ordered SrMg₂Sn₀.₅Ge₁.₅ (space group P4̄m2)
functional: DFT (r2SCAN)
average Bader charge of Sr: 1.37 e
average Bader charge of Mg: 1.49 e
average Bader charge of Sn: -1.50 e
average Bader charge of Ge: -2.40 e

Cs₄PbS₃ (cesium lead sulfide) (space group P2₁)
functional: r²SCAN+rVV10
energy above the hull (EAH): 2 meV atom⁻¹
cohesive energy (E_coh): 3.11 eV/atom
D_calc: 4.33 g/cm3
SOC-corrected formation energy: -1.162 eV/atom

CaC₂O₄N₄H₆ (space group P2₁/c)
functional: r²SCAN+rVV10 shifted to the HSE06 gap
refractive index at 589 nm normal to the bc plane: 1.53
refractive index nc at 589 nm: 1.66
b-axis refractive index at 589 nm: 1.66

Zr3V2Ge3 (space group P63/mcm)
functional: DFT (r2SCAN)
dNN(V–V): 2.65 Å
Zr–Ge nearest-neighbor distance: 2.71 Å

intermetallic Pt₄GaBi₅ (space group C2/m)
functional: DFT (r2SCAN)
Pt–Ga nearest-neighbor distance: 2.54 Å
Pt–Bi nearest-neighbor distance: 2.78 Å

K3Cd2PuO6 (space group C2/m)
functional: DFT (r2SCAN)
magnitude of ms(Pu) with SOC: 2.60 Bohr magnetons

intermetallic La₂Pt₃GaSn₄ (space group P4̄m2)
functional: DFT (r2SCAN)
number of electrons in occupied 5d states per La atom: 2.1
lanthanum 5d band centre (filled states only, Fermi level at zero): -2.42 eV
number of electrons in occupied 4f states per La atom: 0.2
lanthanum 4f band centre (filled states only, Fermi level at zero): -1.66 eV
number of electrons in occupied 5d states per Pt atom: 9.0
platinum 5d band centre (filled states only, Fermi level at zero): -3.64 eV

C₃H₅N₂NaO₄S (space group P2₁/c)
functional: r²SCAN+rVV10
effective mass of electrons along the crystallographic b axis: 3.7 mₑ

intermetallic Mg₈NiPt₂ (space group C2/m)
functional: DFT (r2SCAN)
Fermi-level DOS including spin-orbit effects: 0.36 per eV per atom
E_coh with spin-orbit coupling: 3.01 eV/atom

PbB2O3F2 (space group P31m)
functional: hybrid DFT (HSE06)
computed band gap: 6.73 eV

Sr2BiNbO6 (space group Pn-3)
functional: r²SCAN + spin-orbit coupling
VB spin splitting: 0.00 meV
linear-in-k valence-band spin-splitting parameter: 0.00 eV Å
spin-splitting energy ΔE (CB): 0.00 meV
CB spin-splitting coefficient α: 0.00 eV Å

intermetallic Ca₂Co₇ (space group R3̄m)
functional: DFT (r2SCAN)
ΔHf: 0.10 eV/atom

ordered Cs₀.₂₅Rb₀.₂₅K₀.₅I (space group P2/m)
functional: r²SCAN+rVV10
Bader volume averaged over Cs sites: 40.9 Å^3
Bader volume averaged over Rb sites: 31.4 Å^3
Bader volume averaged over K sites: 23.4 Å^3
Bader volume averaged over I sites: 63.8 Å^3

C₇H₃CdNO₄ (space group P2₁/c)
functional: r²SCAN+rVV10
G-modulus: 12.9 GPa
E-modulus: 33.3 GPa
Poisson ratio: 0.30
D_calc: 2.78 g/cm3
inverse volume compressibility: 21.9 GPa
universal anisotropic index: 3.2

DyRh₂Si₂ (dysprosium rhodium silicide) (space group I4/mmm)
functional: DFT (r2SCAN)
number of electrons in occupied 5d states per Dy atom: 2.1
dysprosium 5d band centre (filled states only, Fermi level at zero): -3.00 eV
number of electrons in occupied 4d states per Rh atom: 8.4
rhodium 4d band centre (filled states only, Fermi level at zero): -3.48 eV
number of electrons in occupied 3p states per Si atom: 2.8
silicon 3p band centre (filled states only, Fermi level at zero): -4.05 eV

Y₂Nb₄Ga₃C₃ (yttrium niobium gallium carbide) (space group C2/c)
functional: DFT (r2SCAN)
spontaneous magnetization: 0.039 T
spin polarization at EF: 12 %

Pb₂Zr₃S₈ (lead zirconium sulfide) (space group C2/m)
functional: r²SCAN+rVV10
splitting of the top two valence bands: 0.41 eV

Mg₂ZnO₃ (magnesium zinc oxide) (space group P3̄m1)
functional: hybrid DFT (HSE06)
computed band gap: 4.97 eV

Ca2AgBiS4 (space group Fmm2)
functional: DFT (r2SCAN)
computed band gap: 0.94 eV

Hf₂Fe₃Ge (hafnium iron germanide) (space group R3̄m)
functional: DFT (r2SCAN)
ΔHf: -0.37 eV/atom

CuPaS3 (space group Cmcm)
functional: DFT (r2SCAN)
energy above the hull (EAH): 0.0 meV atom⁻¹
cohesive energy (E_coh): 5.19 eV/atom
D_calc: 6.46 g/cm3
SOC-corrected formation energy: -1.369 eV/atom

intermetallic Mg₅Pt₄Cu (space group P4/mmm)
functional: DFT (r2SCAN)
absorptive part of the interband relative permittivity at 3 eV: 8.5
absorptive part of the interband relative permittivity at 5 eV: 4.5

BaPb₂O₂Te (space group P2₁/m)
functional: r²SCAN+rVV10
conduction-band effective mass at 7° from the c axis: 0.23 mₑ
electron mass in a direction 7° away from the perpendicular to the b–c plane: 1.0 mₑ
effective mass of electrons along the crystallographic b axis: 1.6 mₑ

MnFe2CuN (space group P4/mmm)
functional: DFT (r2SCAN)
Fe–N nearest-neighbor distance: 1.88 Å
Mn–N nearest-neighbor distance: 1.99 Å
Mn–Cu nearest-neighbor distance: 2.66 Å

SrAc₂PtO₆ (strontium actinium platinum oxide) (space group P2₁/c)
functional: DFT (r2SCAN)
ΔHf: -2.68 eV/atom

Cr₄ZnGaN₂ (chromium zinc gallium nitride) (space group P6̄m2)
functional: DFT (r2SCAN)
remark: metallic, and in good metals electrons carry most of the heat
bulk/shear modulus ratio: 1.33
vl: 6.55 km s⁻¹
sound velocity vT (shear mode): 4.01 km s⁻¹
average sound velocity: 4.43 km s⁻¹
Debye temperature: 582 K
amorphous limit of the lattice thermal conductivity: 1.6 W/(m K)

LaIrAsO (space group P4/nmm)
functional: DFT (r2SCAN)
absorptive part of the interband relative permittivity at 0.5 eV: 0.46
absorptive part of the interband relative permittivity at 0.75 eV: 3.6
absorptive part of the interband relative permittivity at 1 eV: 4.8
absorptive part of the interband relative permittivity at 1.25 eV: 5.6
absorptive part of the interband relative permittivity at 1.5 eV: 6.4
absorptive part of the interband relative permittivity at 2 eV: 4.7

SrGa₂SnO₆ (strontium gallium tin oxide) (space group R3̄)
functional: DFT (r2SCAN)
ΔHf: -2.25 eV/atom

C16H13NO5 (space group P-1)
functional: r²SCAN+rVV10
C–H nearest-neighbor distance: 1.08 Å
C–O nearest-neighbor distance: 1.22 Å
O–N nearest-neighbor distance: 1.23 Å
dNN(C–C): 1.36 Å

NaFe(SeO₃)₂ (space group Pnma)
functional: r²SCAN+U
EFG tensor eigenvalue Vzz for Na: -0.29 ×10²¹ V/m²
Na quadrupolar asymmetry parameter ηQ: 0.74
size of the Na NMR quadrupolar coupling CQ: 0.720 MHz
highest NQR transition frequency for Na: 0.391 MHz
EFG tensor eigenvalue Vzz for Fe: -2.03 ×10²¹ V/m²
Fe quadrupolar asymmetry parameter ηQ: 0.17

DyTa₇O₁₉ (dysprosium tantalum oxide) (space group P6̄c2)
functional: DFT (r2SCAN)
second-order elastic constant C11: 285 GPa
second-order elastic constant C12: 234 GPa
second-order elastic constant C13: 99.0 GPa
second-order elastic constant C33: 390 GPa
second-order elastic constant C44: 77.6 GPa

Zn₃Cr₃O₈ (zinc chromium oxide) (space group R3̄m)
functional: r²SCAN+U
orbital-resolved DOS at EF for Zn 3d (eV⁻¹ per Zn atom): 0.072
orbital-resolved DOS at EF for Cr 3d (eV⁻¹ per Cr atom): 0.62
orbital-resolved DOS at EF for O 2p (eV⁻¹ per O atom): 0.22